Ba1 Pd1 Sr3 (100) (I4mm), thickness t = 6.0 Å by r²SCAN => average DOS within approximately ±0.2 eV of the Fermi level 0.726 states/eV per atom
wurtzite-derived ZnTiN2, Ti-site In, 1 of 8 replaced by PET-OMat-S (machine-learned potential) => energy of substitution 4.75 eV